Calculated properties

r2SCAN meta-GGA run on β-YF3-type gadolinium trifluoride finished: mh* (∥ c) = 12 m₀, hole effective mass along [100] = 18 m₀, b-axis hole mass mh,b = 19 m₀
r2SCAN meta-GGA run on KAgRe2O8 (C2/m) finished: b-axis hole mass mh,b = 4.3 m₀